First-principles data

Calculations on a neutral Si vacancy defect (next to 1 Ge, 3 Mo, 2 Nb and 4 Si) in Mo2Nb2Ge3Si5 (Amm2) (36 atoms per supercell) with optB88-vdW yield a DOS near EF (about ±0.4 eV) of 0.414 states/eV per atom.
Calculations on Cl replacing Se (site 4 of 5) in Pt3TeSe5 (P3m1) (doped with 5% chlorine) with rev-vdW-DF2 yield a DOS near EF (about ±0.4 eV) of 0.357 states/eV per atom.
Calculations on CuAl (P4/mmm) with r2SCAN+rVV10 yield a DOS near EF (about ±0.4 eV) of 0.276 states/eV per atom.
Calculations on TiNbGe2Si2 (C2) with GGA-PBE yield a DOS near EF (about ±0.4 eV) of 0.324 states/eV per atom.
With GGA-PBE, we obtain for K replacing Sr in Nb2SrBaO6 (Fm-3m) (on 1 of 4 sublattice sites) (remark: doubtful) a DOS near EF (about ±0.4 eV) of 0.251 states/eV per atom.
Calculations on Ti (Fm-3m) with GGA-PBE yield a DOS near EF (about ±0.4 eV) of 1.702 states/eV per atom.
With GGA-PBE, we obtain for Y3LaSe4 (Pm-3m) a DOS near EF (about ±0.4 eV) of 0.536 states/eV per atom, a G_VRH of 28.06 GPa, an E_VRH of 75.10 GPa, a second-order elastic constant C11 of 192.5 GPa, a second-order elastic constant C12 of 19.89 GPa and a second-order elastic constant C44 of 10.06 GPa.
With GGA-PBE, we obtain for Zr8Hf6ON13 (P-1) a DOS near EF (about ±0.4 eV) of 0.325 states/eV per atom.
With GGA-PBEsol, we obtain for Ti5Ga4 (P63/mcm) a DOS near EF (about ±0.4 eV) of 1.055 states/eV per atom.
Calculations on Sn7Si (I-42m) with GGA-PBE yield a DOS near EF (about ±0.4 eV) of 0.458 states/eV per atom.
Calculations on BiAgK2Sb2 (P-4m2) with GGA-PBE yield a DOS near EF (about ±0.4 eV) of 0.170 states/eV per atom.
Calculations on CdI2-type PtSe2 with GGA-PBE yield a DOS near EF (about ±0.4 eV) of 0.254 states/eV per atom.
Calculations on a neutral Si vacancy defect (next to 2 Co, 2 Ni and 6 Si) in Ni3CoSi8 (Cmmm) (24 atoms per supercell) with GGA-PBEsol yield a DOS near EF (about ±0.4 eV) of 0.265 states/eV per atom.
Calculations on a neutral Sn vacancy in TiSnSe4 (P-3m1) (24-atom cell) with DFT-LDA yield a DOS near EF (about ±0.4 eV) of 0.602 states/eV per atom.
Calculations on Al3Ag (P4/mmm) (-1% biaxial strain in the (001) plane) with PBE+D3(BJ) yield a DOS near EF (about ±0.4 eV) of 0.317 states/eV per atom.
Calculations on BaAl4 (I4/mmm) (under +1.5% of biaxial strain in the (001) plane) with rev-vdW-DF2 yield a DOS near EF (about ±0.4 eV) of 0.269 states/eV per atom.